* Ag<sub>2</sub>CuVTe<sub>4</sub> (P-42m, tetragonal): r²SCAN+rVV10 E<sub>f</sub> -0.20 eV atom⁻¹
* Mg<sub>3</sub>NiTi<sub>5</sub>N<sub>9</sub> (C2/m, monoclinic): r2SCAN E<sub>f</sub> -1.39 eV atom⁻¹
* Li2SrCr2Se5 (P3m1): r2SCAN E<sub>f</sub> -1.23 eV atom⁻¹
* K<sub>8</sub>SrCaW<sub>4</sub>ReO<sub>20</sub>(AsO<sub>4</sub>) (P1, triclinic), spin-paired calculation: HSE06 E<sub>f</sub> -2.20 eV atom⁻¹
* Tl<sub>2</sub>MoO<sub>6</sub> (P2<sub>1</sub>/c, monoclinic): r2SCAN E<sub>f</sub> -1.34 eV atom⁻¹
* ZrSnW<sub>2</sub>N<sub>6</sub> (P2<sub>1</sub>/c, monoclinic): r²SCAN+rVV10 E<sub>f</sub> -0.70 eV atom⁻¹
* FeF<sub>3</sub> (P6<sub>3</sub>22, hexagonal): r²SCAN+U E<sub>f</sub> -2.62 eV atom⁻¹; vs lab value: FeF3 (R-3c): formation enthalpy = -1042 kJ/mol (298 K)
* NiGaSbS<sub>4</sub> (P2/m, monoclinic): r²SCAN+rVV10 E<sub>f</sub> -0.54 eV atom⁻¹
* W<sub>3</sub>Te<sub>2</sub>S<sub>12</sub> (P1, triclinic): r²SCAN+D4 E<sub>f</sub> -0.42 eV atom⁻¹
* MgSn<sub>2</sub>As<sub>2</sub> (R-3m, rhombohedral), spin-paired calculation: r²SCAN+rVV10 E<sub>f</sub> -0.28 eV atom⁻¹
* CaNF (C2/m, monoclinic): r2SCAN E<sub>f</sub> -2.42 eV atom⁻¹
* CuMg<sub>3</sub>SbF<sub>5</sub> (P2<sub>1</sub>, monoclinic): r²SCAN+rVV10 E<sub>f</sub> -2.89 eV atom⁻¹